DFT results

4Ha-Se₂Ta, Mg at the Ta position (site 3 of 3), 1-in-16 replacement by HSE06+D3(BJ) (remark: doubtful: the cells may differ in a second way, such as a distortion that only some of them made, so their differences needn't come from the stated change) → substitution energy E_sub 1.5 eV
trigonal ordered Sn₀.₅Ge₀.₅Se₀.₅Te₀.₅ [P3m1], neutral native Ge interstitial, supercell size: 48 atoms by HSE → calculated HOMO-LUMO energy gap ΔEHL 0.000 eV
rhombohedral AsCuK₂PRb₃ [R3m] by r²SCAN → Hill-averaged shear modulus GH 9.29 GPa, VRH Young's modulus 24.10 GPa, mixing enthalpy with respect to R-3m Rb₃K₂CuP₂ and R-3m Rb₃K₂CuAs₂ -0.155 meV/atom, isotropic Poisson ratio (VRH) 0.298, longitudinal wave velocity of the polycrystalline aggregate 3.130 km/s, isotropic aggregate VS 1.679 km/s
rhombohedral ordered AlP₀.₆As₀.₂Sb₀.₂ [R3m], (11-20) slab, 8.0-Å-thick slab by HSE → ionisation energy 5.6 eV